At the DD-RSH-CAM level, Zr_Zn in zinc telluride (ZnTe) shows a d_min(Zr–Zn), q = -1 of 2.83 Å and a Zr displacement from the ideal lattice site, charge state -1 of 2.57 Å.